PBEsol run on polar orthorhombic (Pca21) HfO2 with Sn on 6.25% of the cation sites, (001) film at +2% biaxial strain, one quasi-random Hf30Sn2O64 cell, single domain, axis 1 the long one and 3 along the polarization as counted from fluorite (remark: not checked against measurements) finished: piezoelectric constant d33,f of a clamped film (along its normal) = -6.64 pm/V
LDA run on wurtzite-structure GaN with 33.3% of its cation sites occupied by In, (0001) thin film under +3% biaxial strain, one quasirandom Ga32In16N48 supercell, monodomain state (remark: the same calculation in r2SCAN+rVV10 missed its lab check) finished: piezoelectric constant d33,f of a clamped film (along its normal) = 5.07 pm/V